DFT results

Be₄FeGe (space group F4̄3m, No. 216) by BEEF-vdW => bulk elastic modulus 144 GPa
ZrSnPtS₆ (space group P3m1, No. 156), +1% equibiaxial strain in (0001), other strain components zero by revTPSS => calculated min. direct gap 1.318 eV